First-principles data

compound, symmetry, system, expt., functional, result
InYPb₂Ca₂Te₆, C2/m, (001) face, -, DFT (r2SCAN), ionisation energy 3.9 eV
Al₂In₂C, R-3m, (01-18) face, -, DFT (r2SCAN), surface energy per unit area 0.6 J/m2
ordered LiSr₀.₅Ca₁.₅Mg₂AlN₄, C2/m, -, -, DFT (r2SCAN), volumetric mass density 3.21 g/cm^3; E_coh per atom 4.22 eV atom⁻¹
RuPtP₈F₂₄, Cmm2, (011) face, -, r²SCAN+rVV10, surface energy per unit area 0.1 J/m2
TcZn₂CdMg₁₂Te₁₆, I-42m, -, -, r²SCAN+rVV10, shear modulus μ 13 GPa; Young's modulus 36 GPa
LuBaHO₂, P3₂21, -, -, DFT (r2SCAN), cell volume per atom 16 Å3/atom
SnAl₂CdAs₄, I-4, -, -, r²SCAN+rVV10, magnetic moment 0.0 μB per atom
VMgO₂, P2/m, -, -, DFT (r2SCAN), max. atomic moment 2.10 Bohr magnetons; magnetic polarization J 0.00 T; E(lowest non-FM order) − E(FM) -370 meV per magnetic atom
Mo₅WY₆O₁₈, P2₁, -, -, r²SCAN+U, magnetic moment 0.0 μB per atom
BaCN₂, I4/mcm, -, "BaCN2 (phase not stated): formation enthalpy -63.6 kcal/mol, or -0.689 eV/atom (298 K)", HSEsol, formation enthalpy -0.9 eV atom⁻¹
Ti₂PSe₂, P-3m1, -, -, DFT (r2SCAN), computed band gap 0.0 eV
Ni₇Mn₄Ge₆, Im-3m, -, -, DFT (r2SCAN), cell volume per atom 13 Å3/atom